Computed values

We ran PBEsol (partly with r²SCAN force constants) + T-matrix and Boltzmann transport on an interstitial phosphorus atom in beta-gallia (charge state +5, free-carrier scattering neglected, defect concentration 1×10²⁰ cm⁻³, lattice parameters b < c < a) (remark: the same calculation in r2SCAN missed its lab check on dopants that give free carriers; the defect's scattering is probably a little low; rough, as a distortion around the defect is nearly unstable) and found that its κL along a at 300 K is 6.15 W/m-K, its b-axis lattice thermal conductivity κ_lat at 300 K is 9.24 W/m-K and its lattice thermal conductivity κL along c* at 300 K is 8.42 W/m-K. When Li on C's site in 3C-SiC in F-43m (charge +1, 2 unpaired electrons, Li relaxed off the site, like an interstitial beside a vacancy, no free-carrier scattering, 1e20 defects/cm³) is calculated with r²SCAN + T-matrix and Boltzmann transport (remark: this method missed its lab check on dopants that give free carriers; the defect's scattering is probably a little low; leaves out scattering by the defect's spin or reorientation; may not be converged in the phonon mesh; rough, as a distortion around the defect is nearly unstable), the lattice thermal conductivity at 300 K with a boundary scattering length of 20 nm is 26.2 W/m-K, the lattice thermal conductivity at 300 K with a boundary scattering length of 100 nm is 48.9 W/m-K and the lattice thermal conductivity at 300 K with a boundary scattering length of 1000 nm is 64.9 W/m-K. We ran PBEsol (partly with r²SCAN force constants) + T-matrix and Boltzmann transport on iridium replacing aluminum in wurtzite aluminum nitride (q = -1, S = 3/2, n_def = 1×10²⁰ cm⁻³, without phonon–carrier scattering, orientational average) (remark: the same calculation in r2SCAN missed its lab check on dopants that give free carriers; the defect's scattering is probably a little low; leaves out scattering by the defect's spin or reorientation) and found that its lattice thermal conductivity at 300 K with a boundary scattering length of 20 nm is 27.1 W/m-K, its lattice thermal conductivity at 300 K with a boundary scattering length of 100 nm is 54.5 W/m-K and its lattice thermal conductivity at 300 K with a boundary scattering length of 1000 nm is 81.6 W/m-K. When aluminum replacing zinc in cubic zinc(II) selenide (N_defect = 1e20 cm^-3, charge state +1, free-carrier scattering omitted) is calculated with r²SCAN + T-matrix and Boltzmann transport (remark: this method missed its lab check on dopants that give free carriers), the LTC at 300 K with the defect modelled solely by its mass difference ΔM is 17.0 W/m-K. When arsenic replacing oxygen in indium gallium zinc oxide (ZnInGaO4) in R3m, No. 160 (ordered model, O site with 1 Ga and 3 Zn neighbors, q = -1, defect density 1e20 cm⁻³, without phonon-carrier scattering, isotropic average) is calculated with HSE06 (partly with r²SCAN force constants) + T-matrix and Boltzmann transport (remark: the same calculation in r2SCAN missed its lab check on dopants that give free carriers; the defect's scattering is probably a little low; the change in the bonds probably reaches beyond the atoms calculated; the real, disordered material conducts heat much less well), the lattice thermal conductivity at 300 K with a boundary scattering length of 20 nm is 4.66 W/m-K, the lattice thermal conductivity at 300 K with a boundary scattering length of 100 nm is 7.33 W/m-K and the lattice thermal conductivity at 300 K with a boundary scattering length of 1000 nm is 11.6 W/m-K. We ran HSE06 (partly with r²SCAN force constants) + T-matrix and Boltzmann transport on vanadium replacing zinc in wurtzite zinc(II) oxide in P6_3mc, No. 186 (q = +1, S = 2/2, n_def = 1×10²⁰ cm⁻³, without phonon–carrier scattering, orientational average) (remark: the same calculation in r2SCAN missed its lab check on dopants that give free carriers; the defect's scattering is probably a little low; leaves out scattering by the defect's spin or reorientation) and found that its lattice thermal conductivity at 300 K with a boundary scattering length of 20 nm is 10.4 W/m-K, its lattice thermal conductivity at 300 K with a boundary scattering length of 100 nm is 20.8 W/m-K and its lattice thermal conductivity at 300 K with a boundary scattering length of 1000 nm is 35.8 W/m-K. When boron replacing oxygen in bixbyite indium sesquioxide in Ia-3, No. 206 (q = +5, B relaxed off-site to a vacancy–interstitial-like geometry, no electron–phonon scattering, defect density 1e20 cm⁻³) is calculated with PBEsol (partly with r²SCAN force constants) + T-matrix and Boltzmann transport (remark: the same calculation in r2SCAN missed its lab check on dopants that give free carriers; the defect's scattering is probably a little low), the phonon thermal conductivity at 300 K with defect-induced force-constant changes but no mass difference is 8.10 W/m-K.